Computed values

We ran PBE+U on Sr2CoMnO5 (Ima2) and found that its volume is 13.8 Å³ per atom.
We ran PET-MAD-S 1.6 (machine-learned potential) on KTlIn2C2 (P-6m2) and found that its elastic constant C44 is 15.49 GPa.
When HfSnS2Se2 (P2/m) (+1% equibiaxial strain in (100)) is calculated with LAK (remark: doubtful: it includes the strain energy of another functional's geometry), the energy relative to the unstrained cell is -4.105 meV/atom.
When CdInGaTe4 (P222) is calculated with PBEsol (remark: doubtful), the mean electronic relative permittivity is 10.85 and the long-wavelength refractive index (mean over directions) is 3.294.
We ran PBE on 3R-copper indium oxide (+2.25% equibiaxial strain in (11-20)) and found that its lowest optical phonon at the zone centre (negative if imaginary) is 114.9 cm⁻¹.
We ran PBEsol on rutile hafnium oxide (+1.2% [100] uniaxial strain) and found that its energy relative to the unstrained cell is 0.703 meV/atom and its uniaxial stress, positive in tension is 1.656 GPa.
We ran r²SCAN+rVV10 on Ge2Ga2O5 (P-3m1) and found that its electron effective mass is 0.83 electron masses.
We ran PET-OMat-S+D3(BJ) (machine-learned potential) on ordered TlGaS0.5Se1.5 (P3m1) and found that its formation energy is -0.33 eV per atom.
We ran SevenNet-l3i5 (machine-learned potential) on Hf3InN4 (Pm-3m) and found that its lowest optical phonon at the zone centre (negative if imaginary) is 106.7 cm⁻¹.
We ran PBEsol on GaAlNP (P3m1) (+1% [0001] uniaxial strain) and found that its lowest optical phonon at the zone centre (negative if imaginary) is 119.5 cm⁻¹.
We ran PBE on Sm4FeNi2Si8 (Pmm2) and found that its volume is 17.8 Å³ per atom.
When CuMnV2S7 (C2) is calculated with PBE, the calculated band gap is 0.00 eV.